Computed values

Q: What does r2SCAN meta-GGA give for NpAc3O6Cl3 [P6_3/m]?
A: The electron eff. mass (ab plane) is 17 mₑ and the electron effective mass along the c axis is 1.8 mₑ.

Q: What does r²SCAN+rVV10 give for PaNaKTe3 [P2_1/m]?
A: The electron effective mass along [010] is 20 mₑ.

Q: What does r²SCAN+rVV10 give for Ba2OAtF [C2/m]?
A: The electron eff. mass (3° off the (100) normal) is 0.34 mₑ, the electron effective mass along [010] is 0.36 mₑ and the electron effective mass along a direction 3° from [001] is 0.45 mₑ.

Q: What does r²SCAN+rVV10 give for NpI2Cl3 [Imm2]?
A: The electron effective mass along the c axis is 5.8 mₑ, the electron effective mass along [010] is 13 mₑ and the electron effective mass along a is 27 mₑ.

Task: estimate the r²SCAN+rVV10 result for InScBa2Se5 [Cmc2_1].
Answer: electron effective mass along a 0.24 mₑ, electron effective mass along the c axis 0.42 mₑ and electron effective mass along [010] 1.7 mₑ

Task: estimate the r²SCAN+U result for Mn2CaF6 [P4_2/mnm].
Answer: electron eff. mass (ab plane) 0.58 mₑ and electron effective mass along the c axis 0.55 mₑ

Q: What does r²SCAN+U give for NiKPO4 [Pna2_1]?
A: The electron effective mass along [010] is 21 mₑ and the electron effective mass along the c axis is 29 mₑ.

Q: What does r²SCAN+rVV10 give for C12H28N6NiO6 [P-1]?
A: The electron effective mass at 19° from the normal to the ac plane is 4.3 mₑ and the electron effective mass along an axis tilted 19 degrees from [101] is 9.8 mₑ.

Q: What does r²SCAN+rVV10 give for OsHg2NaO4 [I-4m2]?
A: The electron effective mass along the c axis is 0.83 mₑ.

Task: estimate the r2SCAN meta-GGA result for CuAgLa2O2Se2 [P-4m2].
Answer: electron eff. mass (ab plane) 0.31 mₑ and electron effective mass along the c axis 0.40 mₑ

Task: estimate the r2SCAN meta-GGA result for MgLaON [Pmc2_1].
Answer: electron effective mass along a 0.24 mₑ, electron effective mass along the c axis 0.60 mₑ and electron effective mass along [010] 0.63 mₑ

Q: What does r²SCAN+rVV10 give for CdC6O4Cl2·3H2O [C2/c]?
A: The electron effective mass at 7° from the normal to the ab plane is 2.3 mₑ, the effective electron mass at 7° to the a direction is 9.9 mₑ and the electron effective mass along [010] is 22 mₑ.

Q: What does r2SCAN meta-GGA give for CdPbOCl2 [P2_1/c]?
A: The electron effective mass along a direction 2° from [001] is 0.58 mₑ, the electron eff. mass (2° off the (100) normal) is 0.84 mₑ and the electron effective mass along [010] is 1.4 mₑ.

Task: estimate the r2SCAN meta-GGA result for WIn2Ba3O9 [P-3m1].
Answer: electron eff. mass (ab plane) 1.6 mₑ

Q: What does r²SCAN+rVV10 give for C5H3N3O2 [P21/c]?
A: The electron effective mass along a direction 9° from [001] is 1.4 mₑ, the electron effective mass along [010] is 2.0 mₑ and the electron eff. mass (9° off the (100) normal) is 5.6 mₑ.

Q: What does r²SCAN+U give for Ni5Se4O12Cl2 [P-1]?
A: The electron effective mass along a direction 3° from [001] is 14 mₑ, the electron effective mass at 14° from the b axis is 20 mₑ and the electron eff. mass (11° off the (100) normal) is 38 mₑ.

Task: estimate the r2SCAN meta-GGA result for AuCe4N4Br3 [Amm2].
Answer: electron effective mass along [010] 34 mₑ and electron effective mass along a 41 mₑ

Q: What does r2SCAN meta-GGA give for PtK2O2 [Immm]?
A: The electron effective mass along [010] is 1.8 mₑ, the electron effective mass along a is 3.7 mₑ and the electron effective mass along the c axis is 25 mₑ.

Q: What does r²SCAN+rVV10 give for Sn2ZnPbCl8 [P-1]?
A: The electron effective mass along an axis tilted 12 degrees from [110] is 0.60 mₑ, the electron effective mass along an axis tilted 18 degrees from [1−10] is 3.1 mₑ and the electron effective mass at 9° from the normal to the ab plane is 4.2 mₑ.

Task: estimate the r2SCAN meta-GGA result for ordered Ba1.5Sr0.5NF [Cm].
Answer: electron effective mass along [010] 0.55 mₑ, effective electron mass at 19° to the a direction 0.56 mₑ and electron effective mass at 19° from the normal to the ab plane 0.81 mₑ

Task: estimate the r2SCAN meta-GGA result for K3TiO4F3 [Cmcm].
Answer: electron effective mass along the c axis 8.8 mₑ, electron effective mass along a 9.4 mₑ and electron effective mass along [010] 22 mₑ

Task: estimate the r²SCAN+rVV10 result for ZnDyCsTe3 [Cmcm].
Answer: electron effective mass along a 0.21 mₑ, electron effective mass along the c axis 1.1 mₑ and electron effective mass along [010] 5.3 mₑ

Q: What does r²SCAN+rVV10 give for C8H15ClFNO4 [P-1]?
A: The electron effective mass along [010] is 5.7 mₑ.

Task: estimate the r²SCAN+U result for V4BaO9 [P2/c].
Answer: electron effective mass at 5° from the normal to the ab plane 32 mₑ and electron effective mass along [010] 42 mₑ